{"compound": "sodium gallium phosphide (Na₃GaP₂)", "space_group": "No. 72", "method": "r²SCAN+rVV10", "ρ [g/cm3]": 2.50, "energy relative to the most stable decomposition products [meV atom⁻¹]": 12, "cohesive energy per atom [eV atom⁻¹]": 2.78}
{"compound": "Cs₂KCuF₆ double perovskite", "method": "HSE06 hybrid DFT", "calculated E_gap [eV]": 4.32}
{"compound": "copper nickel manganese oxide (Cu₂NiMn₃O₈)", "space_group": "No. 166", "expt.": "CuNi0.5Mn1.5O4 (alloy, spinel): saturation moment per atom = 0.45 μB (4.2 K)", "method": "r2SCAN meta-GGA", "maximum on-site magnetic moment [Bohr magnetons]": 2.67, "J_s [T]": 0.58, "energy change from FM to the most stable non-FM ordering [meV per magnetic atom]": -39}
{"compound": "elpasolite Rb₂NaFeF₆", "method": "r²SCAN+U", "maximum on-site magnetic moment [Bohr magnetons]": 4.09, "J_s [T]": 0.00, "energy change from FM to the most stable non-FM ordering [meV per magnetic atom]": -1}
{"compound": "CrAt3", "space_group": "P63/mcm", "method": "r²SCAN+rVV10", "formation enthalpy [eV atom⁻¹]": -0.38}
{"compound": "LuSbO₄", "space_group": "No. 36", "method": "r2SCAN meta-GGA", "formation enthalpy [eV atom⁻¹]": -2.48}
{"compound": "LaTe3", "space_group": "Cmcm", "expt.": "density = 6.88 g/cm³ (orthorhombic (pseudotetragonal))", "method": "optB86b-vdW", "ρ [g/cm3]": 6.76, "energy relative to the most stable decomposition products [meV atom⁻¹]": -7, "Fermi-level density of states [per eV per atom]": 0.25}
{"compound": "scandium rhodium arsenide (ScRhAs)", "space_group": "No. 62", "method": "r2SCAN meta-GGA", "average volume per atom [Å³/atom]": 16.4}
{"compound": "chromium ruthenium oxide (Cr₂RuO₆)", "space_group": "No. 136", "method": "DFT (PBE)", "net magnetization [μB/atom]": 0.22}
{"compound": "barium iodide (BaI₂)", "space_group": "No. 164", "expt.": "BaI2 (Pnma): formation enthalpy = -602 kJ/mol, or -2.08 eV/atom (298 K)", "method": "r²SCAN+rVV10", "formation enthalpy [eV atom⁻¹]": -1.99}
{"compound": "orthorhombic MgSiN₂", "space_group": "No. 33", "method": "the RPA on formation and cohesion (on PBEsol's orbitals)", "E_f (RPA) [eV atom⁻¹]": -1.28, "RPA atomization energy per atom [eV atom⁻¹]": 5.11}
{"compound": "beryllium arsenide (Be₃As₂)", "space_group": "No. 137", "method": "r²SCAN+rVV10", "calculated E_g^dir [eV]": 0.94}
{"compound": "yttrium indium chloride (YInCl₄)", "space_group": "No. 13", "method": "r²SCAN+rVV10", "formation enthalpy [eV atom⁻¹]": -2.10}
{"compound": "mercury vanadium oxide (HgVO₃)", "space_group": "No. 148", "method": "r²SCAN+U", "ρ [g/cm3]": 5.59, "energy relative to the most stable decomposition products [meV atom⁻¹]": 93}
{"compound": "indium hafnium iodide (In₂HfI₆)", "space_group": "No. 14", "method": "HSE06 hybrid DFT", "calculated E_gap [eV]": 2.22}
{"compound": "Ta₂ZnAl₃ intermetallic", "space_group": "No. 166", "method": "r2SCAN meta-GGA", "ρ [g/cm3]": 9.27, "cohesive energy per atom [eV atom⁻¹]": 5.01, "Fermi-level density of states [per eV per atom]": 0.258}
{"compound": "LiGaSiTe₄", "space_group": "No. 82", "method": "r2SCAN meta-GGA", "formation enthalpy [eV atom⁻¹]": -0.42}
{"compound": "CsSnI3", "space_group": "Pnma", "method": "a learned potential, which relaxed it where DFT didn't", "equilibrium volume predicted by a machine-learned interatomic potential [Å³/atom]": 46.79, "ML-potential formation energy at its own relaxed geometry [eV atom⁻¹]": -1.020, "energy above the hull after geometry optimization with a machine-learning force field alone [meV atom⁻¹]": 50}
{"compound": "zinc molybdenum nitride (ZnMoN₂)", "space_group": "No. 187", "method": "r2SCAN meta-GGA", "average volume per atom [Å³/atom]": 10.6}
{"compound": "copper iridium oxide (CuIrO₄)", "space_group": "No. 65", "method": "r2SCAN meta-GGA", "ρ [g/cm3]": 8.66, "cohesive energy per atom [eV atom⁻¹]": 4.47, "Fermi-level density of states [per eV per atom]": 0.402}
{"compound": "TlCdSbTe₃", "space_group": "No. 9", "method": "HSE06 hybrid DFT", "calculated E_gap [eV]": 1.11}
{"compound": "cobalt iron selenide (CoFe₂Se₄)", "space_group": "No. 50", "method": "r2SCAN meta-GGA", "average volume per atom [Å³/atom]": 24.3}
{"compound": "LiPbIF2", "space_group": "P4mm", "method": "r²SCAN+rVV10", "average volume per atom [Å³/atom]": 21.3}
{"compound": "rubidium zinc sulfide (Rb₂ZnS₂)", "space_group": "No. 72", "method": "r2SCAN meta-GGA", "ρ [g/cm3]": 3.46, "energy relative to the most stable decomposition products [meV atom⁻¹]": -51, "cohesive energy per atom [eV atom⁻¹]": 3.03}
{"compound": "gadolinium niobium nitride (GdNbN₂)", "space_group": "No. 166", "method": "r2SCAN meta-GGA", "bulk modulus B [GPa]": 235}
{"compound": "Ca₂MgSi₂O₇", "space_group": "No. 15", "expt.": "Ca2MgSi2O7 (akermanite, P-421m): density = 2.944 g/cm³ (from X-ray cell)", "method": "HSE06 hybrid DFT", "calculated E_g^dir [eV]": 6.03, "ρ [g/cm3]": 2.88, "energy relative to the most stable decomposition products [meV atom⁻¹]": 74}
{"compound": "Ti₃ZnGa₃Al₃ intermetallic", "space_group": "No. 38", "method": "r2SCAN meta-GGA", "calculated E_gap [eV]": 0.00}
{"compound": "NaB₃CN₂", "space_group": "No. 6", "system": "no spin", "method": "r2SCAN meta-GGA", "formation enthalpy [eV atom⁻¹]": -0.85}
{"compound": "bismuth tantalum oxide (BiTaO₄)", "space_group": "No. 88", "method": "HSE06 hybrid DFT", "net magnetization [μB/atom]": 0.00}
{"compound": "rubidium sodium molybdenum fluoride (Rb₂NaMoF₆)", "space_group": "No. 123", "method": "r²SCAN+U", "calculated E_g^dir [eV]": 3.77}
{"compound": "defect chalcopyrite HgGa₂Te₄", "space_group": "No. 82", "method": "HSE06 hybrid DFT", "calculated E_g^dir [eV]": 1.53}
{"compound": "AlHTe", "space_group": "No. 82", "method": "HSE06 hybrid DFT", "calculated E_g^dir [eV]": 3.62}